compound  symmetry  system  functional  remark  largest shift of a host atom [Å]
Co3NiO8  R-3m, No. 166  neutral Ni antisite on the Co site (Ni_{Co}), simulation box of 24 atoms  r2SCAN+rVV10  doubtful: the cells may differ in a second way, such as a distortion that only some of them made, so their differences needn't come from the stated change  0.031
Ag3VS3Se  R3m, No. 160  neutral native vanadium interstitial, simulation box of 32 atoms  GGA-PBEsol  -  0.262
RbHS (rubidium hydrosulfide)  Cmcm, No. 63  neutral native H interstitial (H_{i}), simulation box of 24 atoms  r²SCAN  -  0.466
ZrNbN2  P6_3mc, No. 186  neutral H interstitial (H_{i}), simulation box of 32 atoms  r²SCAN  -  0.256
Sc4RhNi2  R-3m, No. 166  neutral native Ni interstitial (Ni_{i}), simulation box of 28 atoms  r²SCAN  -  0.037
Ta5NbAs3P3  P3m1, No. 156  neutral O interstitial (O_{i}), simulation box of 36 atoms  r²SCAN  -  0.118
K2VFCl4  P4/mmm, No. 123  neutral vanadium vacancy (Vac_{V}), simulation box of 32 atoms  r²SCAN  -  0.474
Sr10Si10O  C2/m, No. 12  neutral N interstitial (N_{i}), simulation box of 42 atoms  r²SCAN  -  0.223